Pt2Al3 (P-3m1, No. 164), Al lattice sites left vacant at random, 6.0 defects per 100 lattice sites, i.e. 10% of the Al sublattice / DFT (PBEsol) / typical distance from Pt to the nearest Pt: 2.91 Å / typical distance from Pt to the nearest Al: 2.49 Å / typical distance from Al to the nearest Al: 2.86 Å